Simulation summary

SnO (stannous oxide) (Pca2<sub>1</sub>), +3% [100] uniaxial strain
functional: SCAN+rVV10
onset energy of strong light absorption (abs. coeff. 10/μm): 2.932 eV
R at 589 nm: 23.95 %
real part of the complex refractive index at 589 nm: 2.916
imaginary part of the refractive index at 589 nm: 0.049
real part of the complex refractive index at 193 nm: 1.539
imaginary part of the refractive index at 193 nm: 1.245
lab value: unstrained SnO (P4/nmm): refractive index = 2.78 (at 589 nm)

K<sub>4</sub>HgP<sub>2</sub> (R-3m), +1% biaxial (11-20) strain at constant perpendicular cell length
functional: CHGNet 0.3.0 (machine-learned potential)
E<sub>strain</sub>: 0.677 meV/atom
mean in-plane stress σ<sub>∥</sub> (positive = tensile): 0.301 GPa

RuF2Br2 (Cmmm)
functional: DFT-PBEsol
remark: not the ground state
magnetic moment: 0.4 μ_B/atom

Be<sub>3</sub>CdHg<sub>3</sub>S<sub>7</sub> (R3m), -0.5% [0001] uniaxial strain
functional: DFT (r2SCAN)
direction-averaged hole mass m<sub>h</sub> (harmonic mean): 0.380 m_0
E<sub>strain</sub>: 0.211 meV/atom
applied uniaxial stress (σ > 0 for tension): -0.635 GPa

C<sub>14</sub>H<sub>8</sub>S<sub>6</sub> (P2<sub>1</sub>/c)
functional: rVV10
remark: doubtful: the cell isn't fully relaxed
direction-averaged hole mass m<sub>h</sub> (harmonic mean): 2.168 m_0

SrPb<sub>5</sub>Te<sub>6</sub> (C2/m)
functional: DFT-PBEsol
electron effective mass: 0.15 m_0

CoRu<sub>3</sub>Ni<sub>3</sub> (Imm2)
functional: hybrid DFT (HSE06)
calculated VBM–CBM gap: 0.0 eV

Ti<sub>2</sub>MnFeIr<sub>2</sub>Al<sub>2</sub> (P-4m2)
functional: PET-OMat-S (machine-learned potential)
C<sub>44</sub>: 110.8 GPa
VRH Poisson's ratio: 0.283
polycrystalline longitudinal sound velocity: 5.873 km/s
v<sub>t</sub> (polycrystal): 3.233 km/s
Θ<sub>D</sub> (elastic): 450.4 K